HSE gives AgMnAlTe3 [Cm] (remark: not the ground state) a largest spin moment on one atom of 4.629 μB.